NiPdPtRu (Pmmm, #47), +3% shear strain between [001] and [010]; PBE (remark: doubtful); mean Fermi speed 2.999 10⁵ m/s
simple cubic Sb, at 1 GPa; LDA+SOC; mean Fermi speed 15.74 10⁵ m/s
IrCu2 (P-3m1), -1.5% biaxial strain in the (0001) plane; PBEsol (remark: doubtful); mean Fermi speed 4.819 10⁵ m/s; half-trace of the in-plane stress tensor (compression negative) -8.206 GPa
TlCuO2 (R-3m, #166); AM05; mean Fermi speed 1.828 10⁵ m/s
rock-salt CdSe; PBEsol; mean Fermi speed 4.415 10⁵ m/s
InAu (Pm-3m, #221); PBE (remark: doubtful); mean Fermi speed 10.10 10⁵ m/s
ScBN2 (P4/mmm); PBEsol; mean Fermi speed 4.626 10⁵ m/s
L12-ordered Pt3Cu, +2.4% shear strain between [110] and [001]; PBE (remark: doubtful); mean Fermi speed 3.857 10⁵ m/s
ZrN (Fm-3m, #225), on the lattice of NbN; PBEsol (remark: doubtful); mean Fermi speed 11.43 10⁵ m/s
AlGaNAs (R3m, #160); PBEsol (remark: doubtful); mean Fermi speed 5.758 10⁵ m/s
4H hexagonal Ag, started as P63/mmc; PW91 (remark: doubtful); mean Fermi speed 13.66 10⁵ m/s
ordered Hf0.5Ti0.5N (P-6m2, #187), -1% biaxial strain in the (11-20) plane; PBEsol (remark: doubtful); mean Fermi speed 4.304 10⁵ m/s
ordered In0.5Ga0.5Se (P4/mmm, #123); PBE (remark: doubtful); mean Fermi speed 7.848 10⁵ m/s
Cu3Au-type Cu3Pt, on the lattice of PtNi3; PBEsol (remark: doubtful); mean Fermi speed 5.079 10⁵ m/s
AgNi (R-3m, #166), +1% uniaxial strain along [0001]; WC; mean Fermi speed 3.086 10⁵ m/s
AgPt3 (Pm-3m, #221); PBE; mean Fermi speed 4.420 10⁵ m/s
SnHfGe2 (R3m); WC; mean Fermi speed 2.740 10⁵ m/s
TiCu (Pm-3m, #221), on the lattice of CuZr; WC; mean Fermi speed 2.813 10⁵ m/s; largest single-site spin moment (m_max) 0.618 Bohr magnetons
PdAg (P3m1, #156), -2.4% biaxial strain in the (11-20) plane; PBE; mean Fermi speed 4.141 10⁵ m/s; energy difference ΔE with respect to the unstrained lattice 10.23 meV/atom; half-trace of the in-plane stress tensor (compression negative) -3.879 GPa
L12 Pt3Ti (Pm-3m, #221); r2SCAN; mean Fermi speed 3.066 10⁵ m/s
SiNi3 (Pm-3m, #221); PBE; mean Fermi speed 1.678 10⁵ m/s
FeMnW2 (P4/mmm, #123), on the lattice of V2MnFe; LAK (remark: doubtful); mean Fermi speed 3.811 10⁵ m/s
WP (Fm-3m, #225), at 2.5 GPa; PBEsol (remark: doubtful); mean Fermi speed 5.277 10⁵ m/s
ZrSe2 (Fm-3m, #225); r2SCAN; mean Fermi speed 3.069 10⁵ m/s